| compound | symmetry | system | functional | remark | result |
|---|---|---|---|---|---|
| orthorhombic Sc3Ge4 | Cmcm | - | DFT-PBEsol | - | electronic density of states near the Fermi level (within about 0.4 eV) 0.364 states/eV per atom |
| trigonal Ag2Si3 | P-3m1 | - | AM05 | - | average volume per atom 18 Å3/atom |
| rhombohedral Sr3Bi2S6 | R-3m | - | HSE06+D3 | - | calculated min. direct gap 1.977 eV |
| Al2TeS4 | C2/m | - | PET-OMat-S+D3(BJ) (machine-learned potential) | - | Voigt–Reuss–Hill shear modulus 16.52 GPa; Young's modulus (Voigt–Reuss–Hill average) 40.49 GPa; VRH Poisson's ratio 0.226 |
| rhombohedral Ga2B2P3Sb | R3m | (0001)-plane biaxial strain: +3% | TPSSh | - | calculated min. direct gap 0.900 eV |
| trigonal Mg4BC | P-3m1 | ordering with P-3m1 symmetry, 100% of pairs unlike | hybrid DFT (HSE06) | - | electronic density of states near the Fermi level (within about 0.4 eV) 0.248 states/eV per atom |
| hexagonal SnZnSe2 | P6_3mc | - | r2SCAN+rVV10 | - | average volume per atom 27 Å3/atom |
| Li2CdSiSe4 | I-42m | - | hybrid DFT (HSE06) | doubtful: it includes the strain energy of another functional's geometry | formation energy -0.9 eV/atom |